DFT results

- the gas-phase ion-pair formation e⁻ + Mo(SiMe3)F5 → MoF5⁻ + SiMe3⁺ + e⁻: B2GP-PLYP-D3(BJ)//ωB97X-D3(BJ) (remark: not checked against measurements; the neutral has a lower form) thermochemical threshold energy at 0 K 4.46 eV